Calculated properties

Crystal & Symmetry & System & Theory & Remark & Result & expt. \\
\hline
TaNi & P4/mmm, no. 123 & fixed TaPt cell & PBEsol+DMFT & - & maximum dynamically screened moment of a d shell in the paramagnetic state 0.099 Bohr magnetons; largest instantaneous d-shell magnetic moment 1.069 Bohr magnetons; m*/m$_{band}$ 1.235 & - \\
Ce$_3$GaN & Pm$\bar{3}$m, no. 221 & - & MACE-MPA-0 (machine-learned potential) & without LO-TO splitting & ω$_{max}$(Γ) 333 1/cm & - \\
Ba$_3$OTe$_2$ & P$\bar{3}$m1, no. 164 & - & MS0 & - & hole effective mass (harmonic mean over directions) 0.497 mₑ & - \\
GdScCu2O2Te2 & P4mm & - & DFT (PBEsol) & - & heat of formation -1.77 eV atom⁻¹ & - \\
Sr$_2$Ni$_2$Si$_5$Ge & Amm2, no. 38 & - & HSE12s & - & electronic DOS in a window of about ±0.4 eV centered on the Fermi energy 0.255 states/eV per atom; energy of mixing ΔE$_{mix}$ (reference states: SrNiSi$_3$ and SrNiGe$_3$, both in space group I4mm) 2.726 meV/atom & - \\
TlInSe$_2$O$_6$F$_2$ & Pm, no. 6 & - & DFT-LDA & - & hole effective mass (harmonic mean over directions) 1.234 mₑ & - \\
Pb$_2$CdI$_6$ & P$\bar{3}$1m, no. 162 & -2.25% (0001) biaxial strain & HSE06+D3 & - & softest optical mode frequency at q = 0 (negative if unstable) 18.41 1/cm & - \\
VTe2 & P-6m2 & +2% biaxial strain in the (0001) plane & optB88-vdW+U & - & maximum atom-resolved spin moment 2.036 Bohr magnetons & - \\
ζ′-Au$_5$Sn & - & at a pressure of 10 GPa & DFT (PBEsol) & - & electronic DOS in a window of about ±0.2 eV centered on the Fermi energy 0.253 states/eV per atom & - \\
DyCoSi3 & I4mm & - & r2SCAN meta-GGA & - & heat of formation -0.61 eV atom⁻¹ & - \\
scheelite ZrGeO$_4$ & - & (001) biaxial strain, ε$_∥$ = +4.5%, ε$_⊥$ = 0 & DFT (PBEsol) & - & total (electronic + ionic) dielectric constant 22.9 & - \\
Pb$_4$SSe$_2$Te & P4/mmm, no. 123 & - & HISS & - & calculated band gap 0.63 eV & - \\
Ag$_4$Al$_3$ & Immm, no. 71 & -2% (001) biaxial strain & r2SCAN+SOC & - & electronic DOS in a window of about ±0.2 eV centered on the Fermi energy 0.227 states/eV per atom & - \\
RhPd$_5$ & P4/mmm, no. 123 & -1% (100) biaxial strain & HSE06 hybrid DFT & - & calculated band gap 0.00 eV & - \\
L21 TiCu$_2$In & - & - & DFT (PBEsol) & - & ρ$_{calc}$ 8.212 g cm⁻³; average nearest-neighbor distance ⟨d$_{NN}$⟩ 2.670 angstrom; lattice parameter a 6.166 angstrom; average Ti-site bond length (8 nearest neighbors) 2.670 angstrom & a = 6.222 Å (Cu2MnAl type) \\
Be$_3$ZnSeTe$_3$ & Pm, no. 6 & (100) biaxial strain, ε$_∥$ = +2%, ε$_⊥$ = 0 & MVS & - & calculated band gap 2.52 eV & - \\